Computed values

Crystal, Symmetry, Case, Theory, Remark, E_surf [J/m^2], experimental value
CaH4Sr(010) surface, "Pmc2_1, No. 26", 13.9 Å film, LDA, doubtful: it includes the strain energy of another functional's geometry, 0.79, -
KMnP, P4/nmm, "(100) surface, 5.7 Å film", PBE, not the ground state, 0.65, -
HfS6Zr2(10-10) surface, "P-3m1, No. 164", 8.1 Å film, PBE, doubtful: it includes the strain energy of another functional's geometry, 0.06, -
NbP4Ta(010) surface, "Cm, No. 8", 9.7 Å film, PET-MAD-S 1.6 (machine-learned potential), -, 2.02, -
B2FeMn(010) surface, "Pmc2_1, No. 26", 8.1 Å film, MACE-MPA-0 (machine-learned potential), -, 2.75, -
stage-1 C6Li(10-10) surface, -, 11.2 Å film, PBEsol, doubtful: it includes the strain energy of another functional's geometry, 3.95, -
BCoNi(110) surface, "Fmmm, No. 69", 7.1 Å film, PBEsol, -, 2.94, -
AgMgN(010) surface, "Pnma, No. 62", 3.6 Å film, PBEsol, -, 0.94, -
akimotoite (MgO3Si), "R-3, No. 148", "(0001) face, 13.7 Å film", TPSS, doubtful: it includes the strain energy of another functional's geometry, 1.02, -
F4Pd(100) surface, "I4_1md, No. 109", 13.2 Å film, PBE, doubtful: it includes the strain energy of another functional's geometry, 0.60, -
TaW2Mo2, C2/m, "(100) surface, 6.5 Å film", r2SCAN, -, 3.73, -
AlGaTi2(110) surface, "Pmmm, No. 47", 6.9 Å film, PBE, -, 1.60, -
CoPW(010) surface, "Pnma, No. 62", 7.4 Å film, PBEsol, -, 2.88, -
Si4TiV(010) surface, "Amm2, No. 38", 5.2 Å film, PBEsol, doubtful: it includes the strain energy of another functional's geometry, 2.14, -
SeSn3Te2(010) surface, "C2/m, No. 12", 19.7 Å film, LDA, -, 0.42, -
GaInSTe(100) surface, "Pmn2_1, No. 31", 6.1 Å film, LDA, doubtful: it includes the strain energy of another functional's geometry, 0.63, -
HfWC, P3m1, "(11-20) surface, 6.2 Å film", PBEsol, -, 3.27, -
MgS5Zn4(11-20) surface, "R3m, No. 160", 5.8 Å film, PET-OMat-S (machine-learned potential), -, 0.45, -
Ni2GeSi, Pmn21, "(100) surface, 8.4 Å film", PBE, doubtful: it includes the strain energy of another functional's geometry, 1.80, -
Al3Rh(110) surface, "P4/mmm, No. 123", 6.1 Å film, MACE-MPA-0 (machine-learned potential), -, 1.28, -
Hf3Zr2N5, Immm, "(010) surface, 4.5 Å film", PET-OMAD-S (machine-learned potential), -, 1.45, -
CNZr2(10-10) surface, "R-3m, No. 166", 3.8 Å film, SevenNet-0 (machine-learned potential), -, 2.20, -
N6Ti5Zr(010) surface, "C2/m, No. 12", 4.6 Å film, r2SCAN+rVV10, doubtful: it includes the strain energy of another functional's geometry, 3.41, -
rutile O2Ti(001) surface, "P4_2/mnm, No. 136", 5.9 Å film, PBE, -, 0.88, "O2Ti (rutile, P42/mnm): mean surface energy 2.2 J/m² (calorimetry)"
Ga2MgSc2(100) surface, "P4/mbm, No. 127", 14.5 Å film, PBEsol, -, 1.58, -
HfN2W(11-20) surface, "P-6m2, No. 187", 5.8 Å film, PBEsol, -, 2.71, -
W3MoSi8, Immm, "(010) surface, 11.8 Å film", PBEsol, doubtful: it includes the strain energy of another functional's geometry, 2.73, -
GaN(10-10) surface, -, 8.3 Å film, PET-OMAD-S+D3(BJ) (machine-learned potential), -, 2.13, -
CsF2K(110) surface, "P4/mmm, No. 123", 5.8 Å film, PET-MAD-S 1.6 (machine-learned potential), -, 0.12, -
HgTe2Zn(11-20) surface, "R3m, No. 160", 6.8 Å film, SevenNet-l3i5 (machine-learned potential), -, 0.14, -
TiCrCN, R3m, "(11-20) surface, 4.4 Å film", MACE-MPA-0 (machine-learned potential), not the ground state, 2.46, -
B20 CoGe(001) surface, "P2_13, No. 198", 4.6 Å film, PBE+rVV10L, doubtful: it includes the strain energy of another functional's geometry, 1.53, -